Simulation summary

clean C54-TiSi₂(001), surface Ti atom (bonded to 8 Si, and to O of the adsorbate; level with the adsorbate-free surface's top heavy atom; one of 2 alike) beside intact adsorbed HCOOH, areal coverage of 0.64 per square nanometer
functional: r2SCAN ΔSCF on r2SCAN+rVV10 geometries
remark: its lab check passed, but had no case like this; the thin slab distorts; the surface is metastable, as it has a lower form
Ti 2p3/2 core-level shift with respect to the substrate line: 0.55 eV
Ti 2p3/2 XPS shift due to initial-state effects, measured from the substrate's own peak: 0.89 eV
Ti 2p3/2 core-level shift from the substrate line (final-state part only): -0.34 eV

clean (100) surface of TiN, surface Ti atom (bonded to 5 N, and to Cl of the adsorbate; 0.1 Å above the adsorbate-free surface's top heavy atom; one of 2 alike) beside the adsorbed product of the step MoO2Cl* → MoO2* + Cl* (earlier: MoO2Cl2 dissociates at its bond to Cl), areal coverage of 0.86 per square nanometer
functional: r2SCAN ΔSCF on r2SCAN+rVV10 geometries
remark: its lab check passed, but had no case like this; the product may have lower forms
Ti 2p3/2 core-level shift with respect to the substrate line: 0.63 eV
Ti 2p3/2 XPS shift due to initial-state effects, measured from the substrate's own peak: 0.69 eV
Ti 2p3/2 core-level shift from the substrate line (final-state part only): -0.06 eV